| formula | symmetry | functional | remark | result | experiment |
|---|---|---|---|---|---|
| CuAuCl4 | P2/c | r2SCAN+D4 | - | E_f -0.56 eV/atom | - |
| HfNbGaC | R-3m | r2SCAN | - | bulk elastic modulus 166 GPa | - |
| Sn2RuBr6 | R-3 | vdW-DF-cx | - | calculated E_gap 1.26 eV | - |
| FeZn | P4/mmm | r2SCAN | - | atomic volume 12.5 A^3/atom | - |
| Sr2CuO2F2 | Cmce | r2SCAN | - | density 5.17 g/cm3; formation energy with respect to competing phases 46 meV/atom; cohesive energy (E_coh) 5.01 eV/atom | - |
| LiCaN | Pnma | an optimally tuned hybrid | - | calculated E_gap 2.65 eV | - |
| KV(BO3)2 | R-3 | r2SCAN+rVV10 | - | bulk elastic modulus 69 GPa | - |
| GdBe2B4O8(BO3) | Pna2_1 | r2SCAN | the magnetic order is undecided | magnetic moment per atom 0.37 Bohr magnetons per atom | - |
| KAlH4 | P3_221 | r2SCAN | - | magnetic moment per atom 0.00 Bohr magnetons per atom | - |
| LuAgTe2 | P-42_1m | r2SCAN+rVV10 | - | E_f -1.00 eV/atom | - |
| monoclinic NO2 | - | r2SCAN+D4 | - | density 2.01 g/cm3; formation energy with respect to competing phases -63 meV/atom | NO2 (solid, Im-3): density 1.979 g/cm³ (78 K) |
| LiUF6 | R-3 | r2SCAN+rVV10 | - | magnetic moment per atom 0.12 Bohr magnetons per atom | - |
| FeSi | P2_1/c | r2SCAN | - | magnetic moment per atom 0.00 Bohr magnetons per atom | FeSi (phase not stated): saturation moment per atom 0.1 μB (5 K, disordered alloy, per Fe atom, magnetisation measurements) |
| GdB5O9 | P1 | r2SCAN | the magnetic order is undecided | magnetic moment per atom 0.47 Bohr magnetons per atom | - |
| RbMgAs | P-6m2 | r2SCAN+rVV10 | - | atomic volume 31.7 A^3/atom | - |
| Mn4Rh | I4/m | r2SCAN | - | site magnetic moment (max.) 3.71 μ_B; volume magnetization μ0M 0.00 T; magnitude of the spin polarization at the Fermi level 0.0 %; energy of the lowest non-ferromagnetic order relative to the ferromagnetic state -301 meV per magnetic atom | - |